Simulation summary

We ran r²SCAN+rVV10 on monoclinic KNa$_{2}$BP$_{2}$ (space group C2/m) and found that its highest value of the Brillouin figure n⁷p²/(ρv) is 2304 10⁻⁹ m² s/kg, its orientation-averaged dn/dp is 26.64 10⁻³ per GPa, its stress-optical constant C$_{max}$ is 164.39 per TPa and its highest AO figure of merit for longitudinal acoustic waves is 120.94 10⁻¹⁵ s³/kg.